Simulation summary

| crystal | symmetry | case | theory | remark | result |
|---|---|---|---|---|---|
| CuV$_3$ | Cmmm, orthorhombic | - | PET-MAD-S 1.6 (machine-learned potential) | - | V/N 13 Å3/atom |
| Sn$_3$Ni$_3$Au | Cm, monoclinic | (010) surface plane, 4.0 Å thick | r2SCAN | - | mean density of states in a window of roughly ±0.2 eV centred on E$_F$ 0.915 states/eV per atom |
| CsI$_4$ | P2$_1$/c, monoclinic | - | HSE06 | - | calculated bandgap 2.7 eV |
| TiHfSi | Pnma, orthorhombic | (010) surface plane, 5.5 Å thick | optB88-vdW | - | mean density of states in a window of roughly ±0.2 eV centred on E$_F$ 1.097 states/eV per atom |
| W5Mo3 | R32 | (10-10) surface, 6.1 Å film | EAM (force field) | - | specific surface energy 2.5 J m-2 |
| Pt$_5$ZrAs | P4/mmm, tetragonal | gallium on the arsenic site, sublattice concentration 1/4 | HSE06 | - | energy of substitution -1.4 eV |
| HgGaTeI | P3m1 | sheet, 2 layers | HSE06+D3 | - | calculated minimum vertical band gap 1.740 eV; hole eff. mass (directional harmonic avg.) 3.204 m₀ |
| Sn$_2$TeS$_6$ | P$\bar{3}$1m, trigonal | 2D slab, 2 monolayers | LDA | - | electron affinity χ 5.1 eV |
| PtSe | P4$_2$/m, tetragonal | (101) surface plane, 9.6 Å thick | TASK | - | ionization potential (IP) 5.3 eV |
| HfSnS2Te2 | P3m1 | neutral Te vacancy (site 2 of 4), 36-atom cell, from the pure elements | HSE06+D3(BJ) | doubtful: it includes the strain energy of another functional's geometry | E$_{form}$ 3.6 eV |
| HfTe | P4/nmm, tetragonal | bismuth on the hafnium site, sublattice concentration 1/16 | OFR2 | - | mean density of states in a window of roughly ±0.4 eV centred on E$_F$ 0.547 states/eV per atom |
| Nb$_4$Pb$_2$Ba$_3$O$_{15}$ | P3m1, trigonal | - | MACE-MPA-0 (machine-learned potential) | - | V/N 15 Å3/atom |
| ordered Cd$_{0.8}$Zn$_{0.2}$Te | Cm, monoclinic | - | PBEsol | - | bulk elastic modulus 43 GPa |
| AlVO4 | C2/m | (001) surface, 18.1 Å film | PET-MAD-S 1.6 (machine-learned potential) | - | specific surface energy 0.6 J m-2 |
| In$_3$Pd$_4$Mg$_2$ | P$\bar{3}$m1, trigonal | - | SevenNet-0 (machine-learned potential) | - | frequency of the lowest Γ-point optical mode (negative values denote imaginary frequencies) 32.78 cm⁻¹ |
| MgZn6Te7 | R3m | neutral Zn vacancy (site 6 of 6), 42-atom cell | r2SCAN | - | average nearest-neighbor outward relaxation at the defect site -0.126 angstrom; maximum change in position of a host atom 0.134 angstrom |
| GaAl2As3 | Pmn21 | (100) surface, 12.1 Å film | optB88-vdW | doubtful: it includes the strain energy of another functional's geometry | specific surface energy 0.8 J m-2 |
| BiSn$_4$In$_4$Sb$_3$ | P$\bar{4}$3m, cubic | - | rMS-RPBEl | - | ΔH$_f$ 0.1 eV per atom |
| GaBNP | C2/m, monoclinic | 2D slab, 3 monolayers | r²SCAN+D3(BJ) | - | cleaving energy 0.5 J m-2 |
| La6Co2Pd | P-31m | (11-20) surface, 3.5 Å film | r2SCAN | - | average distance from each atom to its closest neighbor 2.523 angstrom; separation of the film's two opposite outermost atomic planes 1.362 angstrom; minimum distance between any two atoms 2.392 angstrom |
| VScYAsO$_8$ | I$\bar{4}$m2, tetragonal | - | PBEsol | - | ΔH$_f$ -2.6 eV per atom |
| SrCaMoAgO6 | Cm | - | PBEsol | doubtful: the cell and its end members may not have kept one structure | mixing energy relative to Ca$_2$MoAgO$_6$ and Sr$_2$MoAgO$_6$ in the C2/m structure 4.569 meV/atom |
| AlPd$_2$Pt | Fmmm, orthorhombic | - | r2SCAN | - | mean density of states in a window of roughly ±0.4 eV centred on E$_F$ 0.545 states/eV per atom |
| Sn$_2$Zn$_2$La$_3$ | Immm, orthorhombic | neutral vacancy on the tin sublattice, supercell size: 35 atoms | r2SCAN | - | maximum change in position of a host atom 0.074 angstrom |